compound	space group	method	mean linear thermal expansivity at 1000 K [×10⁻⁶ K⁻¹]
orthorhombic SrSi2O5	Cmce, #64	r2SCAN meta-GGA	11.8